DFT (r2SCAN) gives a neutral aluminum monovacancy (VAl) in InAlN2 (P3m1, trigonal) (supercell of 36 atoms) an average displacement of first-nearest-neighbor atoms away from the defect site of 0.368 angstrom and a largest atomic shift in the host crystal of 0.403 angstrom.

LDA (VWN)+SOC gives a sheet of 1T-TiSe2 (P-3m1) (1 layer) an electronic DOS in a window of about ±0.2 eV centered on the Fermi energy of 0.325 states/eV per atom.

SCAN predicts that a neutral native oxygen interstitial (O_i) in ferroelectric LiTaO3 (40-atom supercell, referenced to the pure elements) (remark: doubtful: it includes the strain energy of another functional's geometry) has an E_f of 1.79 eV.

rVV10 predicts that MgSn3O4 (Amm2, orthorhombic) has a B0 of 34 GPa.

r2SCAN+rVV10 gives YPtSb (F-43m) a Hill-averaged shear modulus GH of 54.42 GPa, a Hill Young's modulus EH of 140.4 GPa, a stiffness matrix element C11 of 183.4 GPa, a stiffness matrix element C12 of 75.45 GPa, a stiffness matrix element C44 of 54.71 GPa and an isotropic Poisson ratio (VRH) of 0.290.

DFT (r2SCAN) predicts that SnGe4SeTe4 (Cm, monoclinic) has a calculated largest eigenvalue gap in the neighborhood of the Fermi level of 0.697 eV and a calculated gap between the highest occupied and lowest unoccupied levels of 0.697 eV.

DFT (r2SCAN) predicts that a (001)-oriented surface of Ir2SbAsS2 (P21, monoclinic) (d_slab = 17.7 Å) has a calculated minimum direct band gap of 0.769 eV.

DFT (PBEsol) gives Sn2Ge2TeSe3 (Cm, monoclinic) an atomic volume of 25.2 A^3/atom.